DFT results

At the DFT-HSE06 level, the F6 K1 Na1 Th1 (01-11) surface in P-3 (top layer F, then KF2, from the bulk band edges) shows an ionization energy of 10.0 eV.
At the DFT-HSE06 level, a (101)-oriented surface of Rb2MnCl4 (rubidium tetrachloromanganate(II)) in I4/mmm (top layer a half-occupied layer of Cl, then Rb, from the bulk band edges) shows an ionization energy of 6.5 eV.
At the r2SCAN+rVV10 with HSE06 band edges level, F on Te's site in stannite Cu2CdSiTe4 in I-42m shows a transition level above valence band (+1/-1) of 0.96 eV and a transition level below conduction band (+1/-1) of 0.33 eV.
According to r2SCAN+rVV10, the neutral point defect V_Mo in ordered W0.5Mo0.5Se2 in P-6m2 (under molybdenum-rich conditions) has a defect formation energy of 6.1 eV.
At the DFT-r2SCAN level, the Al1 C1 Hf1 Sc2 (101) surface in P4/mmm (top layer ScHf, then ScAlC and, on the other side, top layer ScAlC, then ScHf) shows a mean surface energy of 2.32 J/m² and a mean tensile surface stress averaged over directions of 1.2 N/m.
According to DFT-r2SCAN, O interstitial migration in CdTe (cadmium telluride) (zinc-blende, q = 0) (remark: this method missed its lab check) has a migration barrier (in all three dimensions) of 0.93 eV.
At the r2SCAN+U level, the Ca4 Ni1 O6 (10-11) surface in R-3c (top layer a half-occupied layer of Ni, then O, from the bulk band edges) shows an ionization energy of 6.0 eV.
At the DFT-r2SCAN level, the (11-1) surface of Pb3(PO4)2 in C2/c (ending in O over PbO3, from the bulk band edges) shows an ionization energy of 7.0 eV.